Computed values

clean h-La₂O₃(0001) surface, ordered monolayer of the amine C12H27N (R-NH2 → RNH2*, R = dodecyl), 4.99 molecules per nm², 2 per cell by r2SCAN+rVV10 on rev-vdW-DF2 geometries (remark: this kind of calculation missed its lab check; such changes were mostly too negative) -> work function shift relative to the uncoated surface, from the vacuum potential step in the absence of band bending -1.38 eV
bare monoclinic ZrO2(-111), ordered monolayer of C6H6O (R-OH → RO* + H*, R = phenyl, H* on a surface anion), 4.51 molecules per nm², 2 per cell by optB88-vdW on rev-vdW-DF2 geometries (remark: this kind of calculation missed its lab check; such changes were mostly too negative) -> work function shift relative to the uncoated surface, from the vacuum potential step in the absence of band bending -0.51 eV
clean (0001) facet of α-phase Al₂O₃, ordered monolayer of the carboxylic acid C7H5F9O2 (R-COOH → RCOO* + H*, R = 1H,1H,2H,2H-perfluorohexyl, H* on a surface anion), 3.41 molecules per nm², 2 per cell by BEEF-vdW on rev-vdW-DF2 geometries (remark: this kind of calculation missed its lab check; such changes were mostly too negative) -> work function shift relative to the uncoated surface, from the vacuum potential step in the absence of band bending 0.98 eV
clean Ir(111) single-crystal surface, ordered monolayer of the carboxylic acid C12H22O2 (R-COOH → RCOO* + ½ H2, R = undec-10-enyl), 5.24 molecules per nm², 1 per cell by BEEF-vdW on rev-vdW-DF2 geometries (remark: this kind of calculation missed its lab check; such changes were mostly too negative) -> ΔWF upon coating -1.70 eV